Computed values

trigonal KNaCu₂TeSe in P3m1, 1:1 superlattice | PBEsol | bulk modulus B 38 GPa